DFT results

P-3m1 CaZn2P2(10-11) on Fm-3m Xe(111) by r2SCAN+rVV10 with HSE06 band edges → valence offset (film less substrate) 4.29 eV, conduction offset (film less substrate) -1.18 eV
Pnma LaLuO3(001) on R-3m Cs2O(10-14) by r2SCAN+rVV10 with HSE06 band edges → valence offset (film less substrate) -0.865 eV, conduction offset (film less substrate) 3.42 eV